First-principles data

| crystal | symmetry | case | functional | result |
|---|---|---|---|---|
| Cr2TiO5 | C2/c | (10-1) surface | learned potential, on a structure that it relaxed and DFT didn't | adsorption energy of N by a learned potential, on a structure that it relaxed and DFT didn't 2.39 eV |
| Tc2Zr(0001) | P63/mmc | - | learned potential, on a structure that it relaxed and DFT didn't | adsorption energy of N by a learned potential, on a structure that it relaxed and DFT didn't -1.30 eV; adsorption energy of O by a learned potential, on a structure that it relaxed and DFT didn't -1.88 eV; adsorption energy of N less that of O by a learned potential, on a structure that it relaxed and DFT didn't 0.58 eV |
| Mn3Ni2Si(111) | Fd-3m | - | learned potential, on a structure that it relaxed and DFT didn't | adsorption energy of N by a learned potential, on a structure that it relaxed and DFT didn't -1.51 eV; adsorption energy of O by a learned potential, on a structure that it relaxed and DFT didn't -1.81 eV; adsorption energy of N less that of O by a learned potential, on a structure that it relaxed and DFT didn't 0.30 eV |
| CoIr2Ni2OsPt3Rh(001) | P4mm | slab: large | learned potential, on a structure that it relaxed and DFT didn't | adsorption energy of N by a learned potential, on a structure that it relaxed and DFT didn't -0.38 eV; adsorption energy of O by a learned potential, on a structure that it relaxed and DFT didn't 0.28 eV; adsorption energy of N less that of O by a learned potential, on a structure that it relaxed and DFT didn't -0.66 eV |
| orthorhombic O3TiY(100) | - | - | learned potential, on a structure that it relaxed and DFT didn't | adsorption energy of N by a learned potential, on a structure that it relaxed and DFT didn't -0.69 eV |